compound & case & theory & remark & n-type Schottky barrier height (metal Fermi level to oxide CBM) [eV] \\
\hline
a stack of amorphous HfO2 and amorphous SiO2 between TiN(001) electrodes with 1.7 more O per nm² & interface 1 (with the amorphous HfO2) & DFT (r2SCAN) & one small model of the interface; the same calculation in HSE06 failed its lab check & 1.10 \\